Simulation summary

r2SCAN + spin-orbit coupling gives Cu2CdSnSeS3 [Cm] (remark: The undoped crystal's own electrons and holes change the coefficient by 10 μV/K or more up to 10¹⁸ per cm³ at 300 K, up to 10¹⁹ at 600 K and up to 10²⁰ at 900 K, and the second set's often at heavier doping and lower temperature too. Those values, of which some even have their sign reversed, hang on the gap, and on giving electrons and holes the same relaxation time. r2SCAN usually makes a gap too narrow. HSE06 gives these bands a gap of 0.97 eV) an intrinsic Seebeck coefficient at 300 K with DOS scattering of -311 μV/K, an intrinsic Seebeck coefficient at 600 K with DOS scattering of -140 μV/K and an intrinsic Seebeck coefficient at 900 K with DOS scattering of -93 μV/K.

r2SCAN+rVV10 and r2SCAN predicts that KAuS [Cmcm] has an electron Fröhlich parameter αe of 1.86, an electron polaron binding energy of 34 meV, a polaron effective mass m*p (electron) of 0.65 m_e, a hole Fröhlich coupling constant of 2.68, a binding energy E_pol of a hole polaron of 50 meV and a polaron-renormalized hole effective mass of 1.7 m_e.

r2SCAN predicts that CaB6O10 [P21/c] has a first moment of the normalized calcium partial phonon density of states of 208 cm^-1, a first moment of the normalized boron partial phonon density of states of 903 cm^-1 and a first moment of the normalized oxygen partial phonon density of states of 584 cm^-1.

r2SCAN + spin-orbit coupling predicts that electrons in alpha-SrCN2 [Pnma] has a thermoelectric power (TEP) at 300 K with doping of 1e+18 per cubic centimetre of -443 μV/K, a thermoelectric power (TEP) at 300 K with doping of 1e+19 per cubic centimetre of -249 μV/K, a thermoelectric power (TEP) at 300 K with doping of 1e+20 per cubic centimetre of -90 μV/K and a thermoelectric power (TEP) at 300 K with doping of 1e+21 per cubic centimetre of -21 μV/K.

r2SCAN gives Sr4N2S [Cmcm] a maximum polar LO phonon wavenumber of 458 cm^-1.

r2SCAN+U predicts that MgCoGe2O6 [P-1] has a first moment of the normalized magnesium partial phonon density of states of 311 cm^-1, a first moment of the normalized cobalt partial phonon density of states of 213 cm^-1, a first moment of the normalized germanium partial phonon density of states of 297 cm^-1 and a first moment of the normalized oxygen partial phonon density of states of 482 cm^-1.

r2SCAN predicts that the Ba 3d level in Ba2Bi2O5 [P2_1/c] (reference: barium, in space group 229) has a BE relative to the VBM of 778.65 eV, a ΔBE of -1.85 eV, an initial-state term of the binding energy shift ΔEB of -3.62 eV and a relaxation contribution to the binding energy shift of 1.76 eV.

PBEsol + spin-orbit coupling gives CaLaPt2 [Amm2] a phonon cutoff energy of 26 meV.